| Crystal | Space group | System | Method | Remark | Result |
|---|---|---|---|---|---|
| trigonal Ir5Rh2Co7 | P3m1, trigonal | Pt_Co (site 6 of 7), 14.3% Pt substitution | DFT (r2SCAN) | - | lattice constant a 2.677 Å; unit cell dimension c 29.58 Å; average distance from the impurity site to the 12 nearest atoms 2.704 Å; volume change per atom 2.521 % |
| LaScPtNiZn4 | Amm2 | - | hybrid DFT (HSE06) | - | formation energy -0.54 eV atom⁻¹ |
| LaAu4 | I4/mmm | (001) surface, 9.7 Å film | DFT (r2SCAN) | - | ⟨d_NN⟩ 2.779 Å; extent of the slab's atomic coordinates along the surface normal 7.317 Å; smallest interatomic separation 2.689 Å |
| NiSnBi | R-3m | - | HSE12s | - | average DOS within approximately ±0.2 eV of the Fermi level 0.283 states/eV per atom |
| orthorhombic Ga2SiO5 | Cmcm, orthorhombic | - | hybrid DFT (HSE06) | doubtful: it includes the strain energy of another functional's geometry | formation energy -2.19 eV atom⁻¹ |
| tetragonal Sr3ScIn12 | P4/mmm, tetragonal | - | HISS | - | average DOS within approximately ±0.4 eV of the Fermi level 0.426 states/eV per atom |
| SrAg2Al2 | Cmme | Sn substituting for Al (4-fold site), 1 in 12 | DFT (PBEsol) | - | ΔE_sub -0.27 eV |
| CrPt5 | P4/mmm | - | DFT (LDA) | doubtful: the cells may differ in a second way, such as a distortion that only some of them made, so their differences needn't come from the stated change | net spin moment 0.00 μB per atom |
| MgVO3 | Cmcm | (110) surface, 14.0 Å film | PET-OMat-S (machine-learned potential) | - | surface energy σ 1.20 J m-2 |
| tetragonal V4Fe4Ir5 | I4/m, tetragonal | - | SevenNet-l3i5 (machine-learned potential) | - | bulk modulus B 239 GPa |
| Ti2NbMo5 | I4/mmm | neutral Mo-on-Nb antisite, 32-atom cell | HSE03 | - | average DOS within approximately ±0.4 eV of the Fermi level 0.892 states/eV per atom |
| Mn2CoZn | F-43m | (110) surface, 6.0 Å film | PBEsol+DMFT | - | largest screened d-shell local moment in the paramagnetic phase 3.557 Bohr magnetons; instantaneous d-shell moment (maximum over sites) 3.682 Bohr magnetons |
| rhombohedral CsBr3 (cesium tribromide) | R-3m, rhombohedral | (11-20) facet, 16.0-Å-thick slab | DFT (PBEsol) | - | surface energy σ 0.08 J m-2 |
| trigonal K2Pb2AsSb(11-20) surface | P3m1, trigonal | 6.6-Å-thick slab | DFT (LDA) | doubtful: it includes the strain energy of another functional's geometry | surface energy σ 0.41 J m-2 |
| SrCaAg | C2/m | (001) surface, 7.2 Å film | MS-PBEl | doubtful: it includes the strain energy of another functional's geometry | surface energy σ 0.52 J m-2 |
| tetragonal ScPt2Si2(1 0 0) surface | P4/nmm, tetragonal | 9.7-Å-thick slab | DFT (PBEsol) | - | surface energy σ 1.75 J m-2 |